DFT results

Calculations on the (11-20) surface of RuNi3Cu2 (P3m1) (6.3 Å film) with HSE06 yield a net spin moment of 0.5 Bohr magnetons per atom.
Calculations on a (1 1 1)-oriented surface of Ti6Ga2C (Fm-3m) (thickness t = 4.7 Å) with PBEsol yield a net spin moment of 0.7 Bohr magnetons per atom.
With HSE06, we obtain for CrAl8 (I4/mmm) a net spin moment of 0.4 Bohr magnetons per atom.
Calculations on the (110) surface of IrCoGe2 (Fm-3m) (6.3 Å film) with optB86b-vdW+SOC (remark: doubtful) yield a net spin moment of 0.1 Bohr magnetons per atom.